## gas-phase dissociative ionization e⁻ + SiMe2Ph → SiMePh⁺ + CH3 + 2 e⁻
CCSD(T)//ωB97X-D3(BJ) results
remark: not checked against measurements
0 K thermochemical limit for the reaction: 10.13 eV

## the aqueous cleavage of the Zr-O bond of Zr(OH)3-OZr(OH)3 (a cluster model of ZrO2) by H2O2 (keeping its O-O bond), 3 further explicit waters, etchant at 1 mol/L, a path on which the metal first binds the new group
r2SCAN-D4/SMD//B3LYP-D4 results
remark: this method missed its lab check; the change with temperature is unreliable; the metal has fewer neighbors than in many solids, so may react far more easily than its film; the metal may hold too few waters; ωB97M-V's barriers on metals are below measured ones; forms with a further bridge, which can be much lower, were left out
decadic logarithm of the Eyring–Polanyi rate per bond in s⁻¹ at 80 °C with etchant at 1 mol dm⁻³: 5.6

## clean Mo(110), surface Mo atom (bonded to 10 Mo, and to F and S of the adsorbate; level with the adsorbate-free surface's top heavy atom; one of 3 alike) beside reacted SF4 (split into S (on Mo) and 4 × F (on Mo)), coverage 0.89 × 10¹⁴ cm⁻²
RPBE ΔSCF on r2SCAN+rVV10 geometries results
remark: its lab check passed, but had no case like this; other products may be lower
Mo 3d5/2 BE (vs. EF, one-point calibration to experiment): 227.90 eV
Mo 3d5/2 CLS relative to the substrate component: 0.01 eV

## 2H-WSe2 in P63/mmc, N on Se's site next to a vacancy of Se, 2H polytype, at the measured lattice, charge +1, C3v symmetry, local vibrational mode: the highest of 2, 2-fold degenerate
RPBE results
harmonic wavenumber: 699 cm-1

## Al4Sb3As in P-43m, point defect C(Al), atomically ordered alloy
r2SCAN+rVV10 with HSE06 band edges results
remark: such peaks were too low in GaN; this method missed its lab check on levels
PL peak position for radiative hole capture by the 0 charge state: 0.64 eV

## AlN (aluminum nitride), V(Al)-C(N) complex, total magnetization (μB): 1 for q = +3, 0 for q = +2
r²SCAN results
remark: it has rearranged away from the named sites; the same atoms are lower as another defect; an unsure charge correction; such barriers missed their lab check, and real ones can be far lower
classical hole-capture energy barrier from the crossing of the configuration-coordinate curves, initial charge +2: 0.06 eV
Marcus barrier for hole capture in charge state +2: 0.07 eV

## Pd/β-Si3N4(0001) (single adatom, clean surface)
transition-state theory on HSE06//r2SCAN+rVV10 with r2SCAN+rVV10's prefactor results
remark: the same calculation in r2SCAN+rVV10 missed its lab check on barriers; the surface is metastable, as it has a lower form
jump rate per path along the easiest diffusion direction at 25 °C: 2e-21 s⁻¹
jump rate per path along the easiest diffusion direction at 100 °C: 1.1e-14 s⁻¹
jump rate per path along the easiest diffusion direction at 250 °C: 5.7e-07 s⁻¹
jump rate per path along the easiest diffusion direction at 400 °C: 0.011 s⁻¹

## amorphous InGaZnO4 with 6.9 OH per nm², band of the Zn-O stretch of O bonded to Ga, In and Zn (mixed with the In-O stretch of O bonded to Ga, In and Zn; skeletal bend at Ga bonded to five O; one mode per cell) at the reacting site after the step O-H* + ZnEt2 → O-ZnEt* + C2H6, 1.2 nm² cell
PBEsol results
remark: not checked against measurements; one small patch, and a learned potential made the glass; the product may have lower forms; rough, from few k-points
in-plane infrared intensity Ix + Iy per cell: 140 km/mol

## 3C-silicon carbide, point defect Zn(Si), 3C polytype, charge +1, spin 3/2, about Td symmetry, nucleus: Si with 4 C at 1.88 to 1.89 Å, 3.46 Å from the atom with the most spin, mean of 12 alike
HSE06 results
remark: the isotropic part lacks core polarization
Fermi-contact hyperfine coupling a for silicon-29: 1.59 MHz
axial spin-dipolar term b of the ²⁹Si A-tensor (A∥ = a_iso + 2b): -0.10 MHz

## oxygen vacancy in 3:1:1 amorphous In-Ga-Zn oxide (In:Ga:Zn cation ratio), number of atoms: 168, sample index: 7
HISS results
remark: a learned potential made the glass; not checked against measurements; corrected for the glass's own relaxation
percolation threshold energy for long-range hopping above the most stable site, charge state +2: 1.29 eV

## one tungsten adatom on a 1×1 commensurate zinc overlayer two atomic layers thick on Cu(100)
PBEsol results
remark: not checked against measurements; the search for paths was incomplete; a lower site may have been missed; the adatom is metastable, as it's lower once it enters or rearranges the surface; it may sink or react before it hops; a saddle lies slightly off the traced path; the adatom is partly embedded, or the surface buckles under it; probably depends on the cell's size; functionals disagree on its spin; the added element's arrangement is assumed
activation energy for adatom hopping along the easiest direction: 0.509 eV
Ea (exchange mechanism, adatom with surface atom): 0.005 eV

## GaAs (gallium(III) arsenide) in F-43m, Ge_As substitutional defect at a 30° Shockley partial with Ga core, Burgers vector 1/6⟨112⟩, line along ⟨110⟩, glide plane (111), core structure: glide set, with its core atoms paired along the line, one defect per 16.0 Å of line
HSE06 on r2SCAN geometries results
remark: the same calculation in r2SCAN missed its lab check in Si; includes the potential of a charged line, which depends on the cell
binding energy to the dislocation in charge state -1 (positive = attractive): 0.07 eV

## SiO2(101) (α-cristobalite, 4.9 single silanols/nm²), reaction O-Sn(tBu)(NMe2)2* + H2O → O-Sn(tBu)(NMe2)(OH)* + HNMe2 (co-reactant's ligand exchange; following O-H* + Sn(tBu)(NMe2)3 → O-Sn(tBu)(NMe2)2* + HNMe2; the grafted Sn is bonded to one O of the surface), simulation cell of area 1.63 nm²
rev-vdW-DF2//r2SCAN+rVV10 results
remark: not checked against measurements
pre-reaction adsorption energy (negative = energetically favorable): -0.67 eV
E(separated products) − E(separated reactants): -0.01 eV
reaction energy from separated reactants to separated products at the most favorable site found: -0.27 eV
ΔE_rxn from separated reactants to products still adsorbed on the surface: -0.63 eV
energy required to desorb the gaseous product: 0.61 eV

## a-Ga-Zn-O (cation ratio Ga:Zn = 2:1), H atom (neighbours Ga at 1.68 Å (which has 3 O), Ga at 1.73 Å (3 O); nearest O at 2.69 and 2.82 Å) at an O vacancy holding one H (charge +1; as H on metal; the missing O was bonded to 3 Ga; nearest metals Ga at 1.6 Å, Ga at 2.2 Å, Ga at 2.7 Å, Zn at 3.2 Å and Ga at 3.5 Å)
HSE06 on r2SCAN geometries results
remark: such values missed their lab check, which had only other elements; a learned potential made the glass
²H quadrupole coupling C_Q (eQV_zz/h): 0.064 MHz
asymmetry ηQ of the quadrupole coupling tensor: 0.57

## cubic boron nitride, V(B)-C(N) complex, charge -1, spin 1/2, about Cs symmetry, nucleus: B with 4 N at 1.52 to 1.59 Å, 1.52 Å from the atom with the most spin, mean of 2 alike, the higher in isotropic coupling's size of 2 such
HSE06 results
remark: in a test radical the isotropic part was over 25% off the all-electron value
¹¹B isotropic HFCC: -12.9 MHz
axial part b of the boron-11 hyperfine tensor (where A∥ = a + 2b): 1.95 MHz

## amorphous In-Ga-Zn oxide (In:Ga:Zn = 3:2:1), Ga atom (bonded to 4 O; 3.43 Å from the defect) at interstitial H (charge +1; as a hydroxyl; nearest metals In at 2.4 Å, In at 2.6 Å, Ga at 3.0 Å, In at 3.1 Å and In at 3.3 Å)
r²SCAN results
remark: not checked against measurements; a learned potential made the glass; without the cell's charged background, about 0.2 eV higher per unit of positive charge; with the core hole its sign may differ
Ga 1s binding energy shift in the initial-state approximation, relative to the Ga mean in the pristine film: 0.09 eV
defect-induced initial-state shift in the Ga 1s binding energy of the same atom: -0.06 eV

## gaseous Mg(NiPr2), name: (diisopropylamido)magnesium
ωB97M-V//ωB97X-D3(BJ) results
remark: not checked against measurements
adiabatic electron affinity: 1.07 eV

## GaAl3P4 (gallium aluminum phosphide) in P-43m, point defect Ir(Al), atomically ordered alloy
DD-RSH-CAM results
Ir–P nearest-neighbour bond length for charge +2: 2.26 angstrom
Ir dopant offset from the lattice site at q = +2: 0.01 angstrom
Ir–P nearest-neighbour bond length for charge +1: 2.27 angstrom
Ir dopant offset from the lattice site at q = +1: 0.06 angstrom
Ir–P nearest-neighbour bond length for charge 0: 2.28 angstrom
Ir dopant offset from the lattice site at q = 0: 0.15 angstrom

## fluorinated rutile SnO2(110) surface with F coverage of 9.3 nm⁻², ligand transfer F* + Si(CH3)4 → CH3* + SiF(CH3)3, which hands CH3 to a top Sn atom (originally bonded to 5 O and 1 F), cell area 1.29 nm²
HSE06-D3(BJ)//r2SCAN+rVV10 results
remark: r2SCAN+rVV10 missed its lab check on barriers; a higher saddle may lie on the way; a lower path may exist; sensitive to the slab's thickness
ΔE‡ relative to the adsorbed state: 1.22 eV
transition-state energy vs. reactants at infinite separation: 0.73 eV
activation energy of the reverse reaction, measured from the adsorbed products: 1.55 eV

## single adatom of W on Ru(0001) with one quarter of its top-layer sites taken by Ir
PBEsol results
remark: not checked against measurements; the added element's arrangement is assumed
activation energy for adatom hopping along the easiest direction: 0.721 eV

## adsorbate-free MgO(100), reaction MgCl2(PEt3)* + 2 H* (on O) → Mg vacancy holding 2 H + MgCl2(PEt3)(g) at a top Mg atom (originally bonded to 5 O), cell area 1.41 nm²
rev-vdW-DF2//r2SCAN+rVV10 results
remark: not checked against measurements; a state may be metastable
E_des(etch product): 2.68 eV

## loss of one H atom from adsorbed CH3C(CH)O to the Al/Ru-terminated RuAl(110) surface, leaving CH2C(CH)O* and H*
harmonic transition-state theory on optB88-vdW//rev-vdW-DF2 results
remark: the same calculation in rev-vdW-DF2 missed its lab check on barriers
decadic logarithm of the forward rate coefficient in s⁻¹ at 200 °C: 6.1
decadic logarithm of the forward rate coefficient in s⁻¹ at 300 °C: 7.2
decadic logarithm of the forward rate coefficient in s⁻¹ at 400 °C: 8.1
300 °C reverse rate constant per site at unit coverages, log10(k/s⁻¹): 6.7

## GeO2(110) (rutile, initially clean) + 8.4 HCl(ads) per nm², removal of one surface atom as H2O(g), cell area 1.07 nm²
HSE06//r2SCAN+rVV10 results
remark: not checked against measurements; an upper bound; sensitive to the slab's thickness
removal energy of the most easily removed site found, with surface species providing any ligands: 0.94 eV

## a-In-Ga-O (cation ratio In:Ga = 2:1), H atom (neighbours In at 1.99 Å (which has 4 O), In at 2.11 Å (5 O), In at 2.31 Å (5 O); nearest O at 2.57 and 2.57 Å) at an O vacancy holding one H (charge +1; as H on metal; the missing O was bonded to 4 In; nearest metals In at 2.1 Å, In at 2.1 Å, In at 2.4 Å, In at 2.5 Å and Ga at 3.4 Å)
LAK on r2SCAN geometries results
remark: such values missed their lab check, which had only other elements; a learned potential made the glass
²H quadrupole coupling C_Q (eQV_zz/h): 0.041 MHz
asymmetry ηQ of the quadrupole coupling tensor: 0.37